MnSn(PO4)2 (space group P21/m) | a test of r²SCAN+U's magnetic order (no splitting calculated) | HSE06 mean altermagnetic band splitting 0.000 eV
BaV₂OTe₂ (space group #123) | HSE06 hybrid DFT | HSE06 mean altermagnetic band splitting 0.365 eV
NiAs-type VTe | HSE06 hybrid DFT | HSE06 mean altermagnetic band splitting 0.134 eV
NiTeO3 (space group P63) | a test of r²SCAN+U's magnetic order (no splitting calculated) | HSE06 mean altermagnetic band splitting 0.000 eV
CrCl₂ (space group #14) | a test of r²SCAN+rVV10's magnetic order (no splitting calculated) | HSE06 mean altermagnetic band splitting 0.000 eV
Fe₂O(PO₄) (space group #91) | a study of an altermagnet's splitting in HSE06 (with r²SCAN+U's k-mesh correction) (remark: from a coarse k-mesh) | HSE06 mean altermagnetic band splitting 0.353 eV
YCu₂O₄ (space group #15) | a study of an altermagnet's splitting in HSE06 (with r²SCAN+U's k-mesh correction) (remark: from a coarse k-mesh) | HSE06 mean altermagnetic band splitting 0.032 eV